DFT results

When TlNi2RhS4 in Fmm2 is calculated with PBEsol, the formation energy is -0.3 eV atom⁻¹. When La2Ge2Te in R-3m, No. 166 is calculated with PBEsol, the formation energy is -1.1 eV atom⁻¹. We ran r2SCAN+rVV10 on SbTeCl in Pnma, No. 62 and found that its formation energy is -0.6 eV atom⁻¹. We ran r²SCAN on Li2MgIn4 in P4/mmm, No. 123 and found that its formation energy is -0.2 eV atom⁻¹. When Ba2NiRhN2 in Pmmm, No. 47 is calculated with r²SCAN, the formation energy is -0.6 eV atom⁻¹. We ran r²SCAN on half-Heusler LiInGe and found that its formation energy is -0.3 eV atom⁻¹. We ran r²SCAN on Ti4MoC4N in R-3m, No. 166 and found that its formation energy is -1.0 eV atom⁻¹. We ran HSE06 on PtSnSe in Pca2_1, No. 29 and found that its formation energy is -0.7 eV atom⁻¹. We ran r2SCAN+rVV10 on ordered CsBr1.5Cl1.5 in R3m, No. 160 and found that its formation energy is -1.3 eV atom⁻¹. We ran r²SCAN on IrBeSi in Pnma, No. 62 and found that its formation energy is -0.6 eV atom⁻¹. When K3AuS3 in P4_2/mnm, No. 136 is calculated with r2SCAN+rVV10, the formation energy is -0.9 eV atom⁻¹. We ran r²SCAN on HfTiInN in P-3m1, No. 164 and found that its formation energy is -1.2 eV atom⁻¹. When PtAu in R-3m is calculated with r²SCAN, the formation energy is 0.0 eV atom⁻¹. When BaBiCuS3 in Cmcm, No. 63 is calculated with r²SCAN, the formation energy is -1.1 eV atom⁻¹. We ran r²SCAN on Li2CaMg2Cd5 in P4/mmm, No. 123 and found that its formation energy is -0.2 eV atom⁻¹. We ran r²SCAN on Ca3Ni7B2 in R-3m, No. 166 and found that its formation energy is -0.3 eV atom⁻¹.